Within rev-vdW-DF2, an ordered monolayer of the carboxylic acid C13H23F3O2 (R-COOH → RCOO* + ½ H2, R = 12,12,12-trifluorododecyl) on bare Mo(110) (remark: not checked against measurements; a small difference, which magnifies errors; at one density or more, a carboxylate has bent over, and binds through its carbon too) is found to have a differential reaction energy per molecule from 3.58 to 4.09 molecules/nm² (negative = favorable) of -2.7 eV and a differential reaction energy per molecule from 4.09 to 4.77 molecules/nm² (negative = favorable) of -2.9 eV.

An O atom (bonded to 2 Ga and 2 Zn; 3.09 Å from the defect) at an O vacancy holding one H (charge +1; as H on metal; the missing O was bonded to 2 In, 1 Ga and 1 Zn; nearest metals In at 2.0 Å, Zn at 2.2 Å, In at 2.8 Å, Ga at 3.3 Å and Ga at 3.5 Å) in a-InGaZnO4 cooled at a rate of 270 × 10¹² K/s was studied in r2SCAN (remark: not checked against measurements; a learned potential made the glass; includes a lasting rearrangement of the glass; without the cell's charged background, about 0.2 eV higher per unit of positive charge; with the core hole its sign may differ), where its initial-state chemical shift of the O 1s binding energy from its mean in the defect-free film equals 0.48 eV and its initial-state ΔBE(O 1s) vs. the same atom without the defect equals -0.03 eV.

Na on a lattice site in cubic C (Fd-3m, No. 227) (charge q = 0, 2S = 3) was studied in r2SCAN + T-matrix and Boltzmann transport (remark: this method missed its lab check; leaves out scattering by the defect's spin or reorientation; rough, as a distortion around the defect is nearly unstable), where its lattice thermal conductivity (LTC) with 1 × 10^17 defects/cm^3 at T = 300 K equals 2270 W/(m K), its lattice component of the thermal conductivity at 300 K with 1 × 10¹⁸ defects per cm³ equals 2120 W/(m K), its κ_lat(300 K) at a defect concentration of 1×10¹⁹ cm⁻³ equals 1510 W/(m K) and its lattice thermal conductivity κ_L (300 K, 1e20 defects/cm³) equals 525 W/(m K).

HfO2 (polar orthorhombic Pca2₁) doped with Sc on 6.25% of the cation sublattice and charge-balanced by vacancies on 1.56% of O sites ((001) film, -1% biaxial strain, one Hf30Sc2O63 SQS) was studied in HSE06 on r2SCAN+rVV10 geometries (remark: not checked against measurements), where its computed E_g (counting any defect levels) equals 5.0 eV.

Within r2SCAN-D4//ωB97X-D3(BJ), gaseous SiHFBrI (name: bromofluoroiodosilane) (remark: not checked against measurements) is found to have an electron affinity E(optimized neutral) − E(optimized anion) of 1.13 eV and a VDE (anion) of 2.66 eV.

Within r2SCAN, fcc copper (100) surface with 3.9 oxygen atoms per square nanometer, deposited at random sites and annealed (averaged over 2 configurations, surface cell area 102 Å²) (remark: the samples are probably one ordered structure) is found to have a d_Cu-O (mean, added atom–substrate bonds) of 1.95 Å.

One NH3 molecule in sp²-bonded amorphous BN (bottleneck of one cell, ring = 9 B + 9 N, d(bottleneck center–nearest atom) = 2.48 Å in the unperturbed host, guest–host d_min = 1.96 Å for H···N) was studied in r2SCAN+rVV10 (remark: not checked against measurements; the glass is a bond-switching model; for the intact gas, which may also react with the glass; the barrier is only a lower bound for its path; one of the path's saddles is unconfirmed, so the barrier may be too low; a lower path may be missing), where its gas permeation barrier, taken as the maximum insertion energy along the easiest path through the glass with respect to the free gas equals 0.46 eV and its ZPE correction to the activation energy of permeation equals 0.11 eV.

Within r2SCAN-D4//ωB97X-D3(BJ), the gas-phase ion-pair formation e⁻ + Co(MeCp)H → Co(MeCp)⁺ + H⁻ + e⁻ (remark: not checked against measurements) is found to have a thermodynamic threshold (T = 0 K) of 8.91 eV.

Within scalar-relativistic LDA, the Ni + Hg system (two neutral atoms in free space) (pair energy minus the sum of the isolated-atom energies, lowest state found) (remark: not checked against measurements) is found to have an interaction potential at an internuclear distance of 0.8 Å of 460.3 eV, an interaction potential at an internuclear distance of 0.9 Å of 280.3 eV, an interaction potential at an internuclear distance of 1 Å of 175.4 eV, an interaction potential at an internuclear distance of 1.1 Å of 111.5 eV, an interaction potential at an internuclear distance of 1.2 Å of 70.86 eV and an interaction potential at an internuclear distance of 1.3 Å of 44.69 eV.

Within harmonic transition-state theory on optB88-vdW//rev-vdW-DF2, the reaction Ni(Cp)* → Ni(cyclo[CCHCHCHCH])* + H* on Ni(111) (remark: the same calculation in rev-vdW-DF2 missed its lab check on barriers; the barrier may be too low, as DFT didn't follow the whole path) is found to have a 200 °C forward rate constant, log10(k/s⁻¹) of 6.2, a 300 °C forward rate constant, log10(k/s⁻¹) of 7.2, a 400 °C forward rate constant, log10(k/s⁻¹) of 7.9 and a log10 of the site-normalized backward rate constant in s⁻¹ at unit coverages, 300 °C of 8.3.

Within HSE06, an oxygen–hafnium divacancy (V(O)–V(Hf)) in polar orthorhombic HfO2 (Pca2_1, No. 29) (charge -3, spin 1/2, on the O site with 3 Hf at a mean 2.10 Å, about C1 symmetry, nucleus: Hf with 6 O at 2.01 to 2.24 Å, 3.5 Å from the atom with the most spin) (remark: the electron may be partly the host's own) is found to have a site spin magnetisation (Voronoi-cell integration) of 0.253 electrons, a l = 0 projected spin population in the atom's PAW sphere of 0.005 electrons, an atomic p spin population ρ_p (PAW sphere) of 0.008 electrons and a d-projected spin magnetization within the atom's PAW sphere of 0.101 electrons.

the aqueous GeCl3-OGeH3 + F⁻ reaction (Ge–O cleavage, GeO2 cluster model) (explicit solvation by 3 further H2O, 1 mol dm⁻³ etchant, by an associative mechanism) was studied in PBE0-D3(BJ)/SMD//B3LYP-D4 (remark: this method missed its lab check), where its reactant-complex free energy at 25 °C, referenced to the free reactants equals 41.9 kJ mol⁻¹, its relative Gibbs energy of intermediate 1 (adduct, 25 °C, separated reactants = 0) equals 0.7 kJ mol⁻¹, its Gibbs energy at 25 °C of the second transition state, where the germanium–oxygen bond forms, referenced to infinitely separated reactants equals 18.8 kJ mol⁻¹, its Gibbs energy ΔG of the 2nd intermediate (addition complex) relative to the infinitely separated reactants at 25 °C equals 6.4 kJ mol⁻¹, its G_rel of the 3rd TS (3 H transfers, T = 25 °C, separated reactants as reference) equals 21.0 kJ mol⁻¹ and its free energy of adduct intermediate IM3 with respect to the isolated reactants at 25 °C equals 3.4 kJ mol⁻¹.